Computed values

Compound & Space group & Functional & L* & Colour parameter a* & Colour coordinate b* & Chroma in the CIE L*a*b* colour space \\
\hline
CaLa$_{2}$Ni$_{4}$In$_{2}$ & No. 12 & r2SCAN & 78 & -1 & 1 & 2 \\